Computed values

| Crystal | Case | Functional | Remark | Result |
|---|---|---|---|---|
| Si40O40N18C10H14 model of amorphous SiOCN with 11 at.% hydrogen | reaction Si-O + H2S → Si-SH + H-O of one molecule with one Si-O bond, at one 1.68 Å bond picked for a low product, with the attacked Si bonded to 2 O, 1 N and 1 C, and the leaving O to 2 Si at an angle of 153° to the bond, with the molecule beside it, before it reacts | r2SCAN+rVV10 | the glass is a bond-switching model | distance from the attacked Si to the leaving O 1.68 Å; distance from the attacked Si to the molecule's S 4.70 Å; distance from the molecule's S to the transferred H 1.34 Å; distance from the leaving O to the transferred H 2.90 Å |
| (0001)-oriented wurtzite-phase ZnO, surface-hydroxylated to 5.6 bridging OH groups/nm² | N atom (bonded to 2 C, and to Zn of the surface) of intact adsorbed pyridine, coverage 0.92 per nm² | r2SCAN+rVV10 | the slab has an unscreened polarization field; a bond of the surface opens | bond length N-C 1.34 Å; bond length N-Zn (to the surface) 2.12 Å; height above the adsorbate-free surface's top heavy atom 0.7 Å |
| La atom dissolved interstitially in amorphous MgSiO3 | mean over cells' lowest sites | PBEsol on r2SCAN geometries | not checked against measurements; a learned potential made the glass; charge or spin leaves the guest in some cells; inside a band | transition level above valence band (+1/0) 3.82 eV |
| gallium zinc oxide (amorphous, 5 Ga per 1 Zn) | O atom (bonded to 3 Ga; 3.92 Å from the defect) at an O vacancy (charge +2; the missing O was bonded to 3 Ga; nearest metals Ga at 2.3 Å, Ga at 2.3 Å, Ga at 2.9 Å, Ga at 3.0 Å and Zn at 3.3 Å) | LAK on r2SCAN geometries | such values missed their lab check; a learned potential made the glass; includes a lasting rearrangement of the glass | quadrupole coupling C_Q of ¹⁷O 5.48 MHz |
| AlH3(N(CH3)3) adsorbed on Al-terminated Al3Ta(110) precovered with 7.2 Cl per nm² | 1.4 nm² cell | optB88-vdW//rev-vdW-DF2 | the same calculation in rev-vdW-DF2 missed its lab check on clean surfaces; the surface itself rearranges; an adsorbed state may be short-lived; the layer has a lower arrangement that the search missed; may include a further rebuilding of the surface | adsorption energy (negative if bound) -1.61 eV |
| the reaction SiH3N(CH3)2* → SiH2N(CH3)2* + H* on Si-terminated MnP-type RhSi(011) (axes b < a < c) precovered with 3.8 PF3 per nm² | 1.58 nm² cell | harmonic transition-state theory on rev-vdW-DF2 | this method missed its lab check on clean surfaces' barriers; the layer rearranges into a higher form than its reference, and a lower one may exist; an adsorbed state may be short-lived; it may split as it lands; may be too fast, as any rise to the separated fragments isn't counted | log10 of the forward rate constant in s⁻¹ (200 °C) 13.0; log10 of the forward rate constant in s⁻¹ (300 °C) 13.0; log10 of the forward rate constant in s⁻¹ (400 °C) 13.0 |
| monoclinic gallium(III) oxide | beryllium-indium pair (Be_Ga–In_Ga), charge 0, spin 1/2, on the Ga site with 4 O at a mean 1.84 Å and the Ga site with 6 O at a mean 2.00 Å, about C1 symmetry, nucleus: O with 3 Ga at 1.85 to 1.94 Å, 2.77 Å from the atom with the most spin | r2SCAN on HSE06 geometries | in a test radical the isotropic part was over 25% off the all-electron value | isotropic ¹⁷O hyperfine coupling a -3.08 MHz; axial ¹⁷O hyperfine coupling b (A∥ = a + 2b) -4.33 MHz |
| sigma-5 (310)[001] symmetric tilt grain boundary in fcc Cu with Br impurity | one solute atom per 0.81 nm² | RPBE | the same calculation in r2SCAN missed its lab check | segregation energy from a substitutional site in bulk Cu (negative if bound) (most stable site) -1.03 eV |
| O vacancy with added H near the amorphous SiO2/amorphous InGaZnO4 interface | 1.5 Å into the amorphous SiO2 from interface 2 | HSE | one site in one model | net spin moment (charge state +1) 0.00 μB; length of the H atom's shortest bond, to Si (charge state +1) 1.465 Å; intrinsic atomic orbital (IAO) charge of the H atom (charge state +1) -0.16 e |
| gaseous AlCl2(OEt) | name: dichloro(ethoxo)aluminium | G0W0@ωB97X-D3(BJ)//ωB97X-D3(BJ) | not checked against measurements | binding energy of occupied level 2 (counted from the highest, with levels of like energy grouped) 12.2 eV; binding energy of occupied level 3 (counted from the highest, with levels of like energy grouped) 12.7 eV; binding energy of occupied level 4 (counted from the highest, with levels of like energy grouped) 13.5 eV; binding energy of occupied level 5 (counted from the highest, with levels of like energy grouped) 13.9 eV; binding energy of occupied level 6 (counted from the highest, with levels of like energy grouped) 14.0 eV; binding energy of occupied level 7 (counted from the highest, with levels of like energy grouped) 14.7 eV |
| Pt substituted for a single top-layer Ti atom at the Si/Ti-terminated (131) face of C54-structured TiSi2 | axes a < b < c | r2SCAN+rVV10 on rescaled rev-vdW-DF2 geometries | the same calculation in rev-vdW-DF2 missed its lab check on pure metals | substitution energy (Pt taken from solid Pt, Ti returned to solid Ti) -0.77 eV; segregation energy (from the like site 4.6 Å deep, negative if this site is favored) -1.73 eV |
| m-zirconium dioxide | tellurium substitutional on oxygen (Te_O), charge -1, spin 1/2, on the O site with 3 Zr at a mean 2.09 Å, about C1 symmetry, nucleus: Zr with 7 O at 2.04 to 2.39 Å and 1 Te at 3.41 Å, 4.12 Å from the atom with the most spin | r2SCAN on HSE06 geometries | not checked against measurements | quadrupole coupling eQVzz/h of ⁹¹Zr 31.5 MHz |